TiVZn6 [P4/mmm, no. 123], neutral vanadium-on-Zn antisite (next to 4 Ti and 8 Zn), supercell size: 32 atoms
functional: DFT (PBE)
average outward displacement of the defect's nearest neighbors: -0.023 angstrom
largest displacement magnitude among host-lattice atoms: 0.067 angstrom

CsSbF6 [R-3], (11-20) surface, 11.3 Å film
functional: DFT (r2SCAN)
surface energy γ: 0.1 J/m^2

Au2InGa2 [P63/mmc, no. 194], Au_Ga⁰ center, supercell size: 30 atoms
functional: DFT (r2SCAN)
average outward displacement of the defect's nearest neighbors: 0.165 angstrom
largest displacement magnitude among host-lattice atoms: 0.197 angstrom

SnO2 (tin dioxide) [P3121, no. 152], (0001) surface, slab thickness = 10.4 Å
functional: DFT (PBE)
ionization energy: 7.5 eV
observed: SnO2 (P42/mnm): ionisation energy = 8.6 eV

Fe2GaO4 [Fd-3m]
functional: PBE+U
total magnetic moment per atom: 1.3 μB/atom
observed: saturation moment per atom = 0.667 μB (spinel, slowly cooled)

NaYS2 (sodium yttrium sulfide) [R-3m, no. 166], (11-20) surface, slab thickness = 5.9 Å
functional: DFT (r2SCAN)
average nearest-neighbour interatomic distance: 2.682 angstrom
extent of the slab's atomic coordinates along the surface normal: 4.006 angstrom
shortest nearest-neighbor distance: 2.600 angstrom

ordered AlAs0.2Sb0.8 [Cm, no. 8]
functional: PET-OMAD-S (machine-learned potential)
polycrystalline transverse sound velocity: 2.679 km s⁻¹
θ_D from the mean sound velocity: 293.0 K

TaNbO5 [P2/m], N substituting for O (site 2 of 6), 1 in 20
functional: r2SCANh
calculated HOMO-LUMO gap: 2.558 eV
total magnetic moment per cell: 1 μ_B
maximum spin magnetic moment on a single atom: 0.638 μ_B

skippenite (Bi2Se2Te) [R-3m, no. 166], two-dimensional (2D) nanosheet, 2 ML
functional: PBEsol+D3(BJ)
ionization energy: 5.3 eV

ordered Mg0.25Hg0.25Zn0.5S [P3m1, no. 156]
functional: HSE06@PBE
calculated band gap: 2.0 eV

Cs2ZrBr3I3 [R3m, no. 160], V_Cs⁰ center (site 2 of 2), supercell size: 36 atoms
functional: DFT (PBEsol)
remark: doubtful
total magnetic moment per cell: 0.339 μ_B
maximum spin magnetic moment on a single atom: 0.021 μ_B

ordered Bi2S1.5Se1.5, two-dimensional (2D) nanosheet
functional: r2SCAN+rVV10
ionization energy: 5.6 eV

Ni3GeSi2 [Pmmn, no. 59]
functional: MACE-MPA-0 (machine-learned potential)
heat of formation: -0.4 eV/atom

L12 Pd3Au, V_Au⁰ center, in the gold-rich limit, using a cell of 32 atoms
functional: DFT (PBEsol)
remark: doubtful: it includes the strain energy of another functional's geometry
energy of formation: 2.0 eV

Ti9Se2 [Pbam], (010) surface, 23.0 Å film
functional: DFT (PBEsol)
calculated band gap: 0.0 eV

NbW2CN2 [P-6m2], neutral W vacancy, 24-atom cell, from the pure elements
functional: PET-MAD-S 1.6 (machine-learned potential)
energy of formation: 1.1 eV

W2MoS3Se3 [Cm], sheet, 2 layers
functional: DFT (PBEsol)
remark: doubtful
ionization energy: 5.3 eV

B1 zirconium carbide, N_C center, 1-in-16 replacement
functional: DFT (PBEsol)
D(E) averaged from about 0.4 eV below to about 0.4 eV above E_F: 0.165 states/eV per atom

TiSnS3Se [P3m1, no. 156]
functional: r2SCANh
calculated widest DOS gap near the Fermi level E_F: 0.614 eV
calculated HOMO-LUMO gap: 0.614 eV

GeSSe [P3m1, no. 156], two-dimensional (2D) nanosheet, 4 ML
functional: PBE+D3(BJ)
cleaving energy: 0.4 J/m^2

CdPSe3 [R-3, no. 148], two-dimensional (2D) nanosheet, number of layers: 1
functional: rev-vdW-DF2
average nearest-neighbour interatomic distance: 2.340 angstrom
thickness d from the bottommost to the topmost atom: 3.584 angstrom
lattice parameter along the a axis: 6.556 angstrom

(110)-oriented β-tin silicon surface, slab thickness = 11.9 Å
functional: PET-OMat-S (machine-learned potential)
surface energy γ: 1.1 J/m^2
observed: Si (Fd-3m): surface energy = 1.81 J/m² (single crystal, (110) face, double cantilever beam)

Ta [Im-3m], W substituting for Ta, 1 in 32
functional: PET-MAD-S 1.6 (machine-learned potential)
substitutional energy: -0.2 eV

TiNbGe2Si2 [C2, no. 5]
functional: DFT (PBE)
remark: doubtful: it includes the strain energy of another functional's geometry
heat of formation: -0.4 eV/atom

(110)-oriented rock-salt hafnium carbide surface, slab thickness = 4.8 Å
functional: DFT (PBE)
D(E) averaged from about 0.2 eV below to about 0.2 eV above E_F: 0.471 states/eV per atom

LiAlO2 (lithium aluminum oxide) [P41212, no. 92], N_O center, doped with 12.5% nitrogen
functional: DFT (PBEsol)
total magnetic moment per cell: 1 μ_B
maximum spin magnetic moment on a single atom: 0.683 μ_B

AgAl [Pmmn, no. 59], V_Ag⁰ center, 32-atom supercell at -1.2% (010) epitaxial strain
functional: DFT (r2SCAN)
D(E) averaged from about 0.4 eV below to about 0.4 eV above E_F: 0.263 states/eV per atom

L12 Ni3Pd [Pm-3m], (111) surface, 4.2 Å film
functional: DFT (r2SCAN)
D(E) averaged from about 0.2 eV below to about 0.2 eV above E_F: 1.172 states/eV per atom
spin polarization around the Fermi energy: -71.18 %
maximum spin magnetic moment on a single atom: 0.836 μ_B

(11-20)-oriented rhombohedral lithium niobate surface [R3c, no. 161], slab thickness = 5.1 Å
functional: DFT (PBEsol)
ionization energy: 6.8 eV

ordered Na0.75Li0.25NbO3 [R3, no. 146]
functional: DFT (PBE)
harmonic average of the effective mass of holes over crystal directions: 3.229 mₑ
ΔE_mix vs. R-3 LiNbO3 and R-3 NaNbO3: 5.549 meV per atom

Ga2AlAsSb2 [Imm2], (100) surface, 8.6 Å film
functional: DFT (PBE)
average nearest-neighbour interatomic distance: 2.580 angstrom
extent of the slab's atomic coordinates along the surface normal: 7.112 angstrom
shortest nearest-neighbor distance: 2.454 angstrom

Cu4Zn [I4/m], (110) surface, 8.2 Å film
functional: DFT (PBE)
D(E) averaged from about 0.2 eV below to about 0.2 eV above E_F: 0.320 states/eV per atom